Computed values

Zn2In3GaTe8 [C2]; PET-MAD-S 1.6 (machine-learned potential); volume per atom: 33.2 A^3/atom
CeCoSn [P4/nmm]; PET-OMat-S (machine-learned potential); G_VRH: 24.46 GPa; Young's modulus E in the Hill approximation: 65.77 GPa; c11: 128.0 GPa; c12: 67.69 GPa; c13: 28.87 GPa; c33: 132.3 GPa
YLuCl6 [C2]; PBE+D3(BJ); volume per atom: 29.5 A^3/atom
YMn2O4 [C2/c]; PBE (remark: not the ground state); a: 8.909 Å; lattice constant b: 8.712 Å; unit-cell edge length c: 6.366 Å; angle β between the conventional lattice vectors a and c: 131.8 °